Computed values

Q: What does r²SCAN give for N substituting for C (site 2 of 2) in Si4C3Ge (Pmm2) (1 in 12)?
A: The length of lattice vector a is 3.087 Å, the b is 6.932 Å, the cell length c is 4.609 Å, the ⟨d_NN⟩ (dopant site, 4-fold coordination) is 2.026 Å and the ΔV_atom/V_atom is -0.156 %.